{"formula": "a-InGaZnO4 (cooling rate 3 K/ps)", "case": "O atom (bonded to 3 In and 1 Ga; 2.85 Å from the defect) at an O vacancy (charge 0; the missing O was bonded to 2 In, 1 Ga and 1 Zn; nearest metals Zn at 1.5 Å, In at 1.9 Å, Ga at 2.1 Å, In at 3.0 Å and Ga at 3.6 Å)", "xc": "r²SCAN", "remark": "not checked against measurements; a learned potential made the glass; includes a lasting rearrangement of the glass; with the core hole its sign may differ", "initial-state O 1s core-level binding energy shift relative to the O average in the defect-free film [eV]": 0.43, "initial-state O 1s core-level shift (CLS) from the same atom's binding energy in the pristine structure [eV]": 0.02}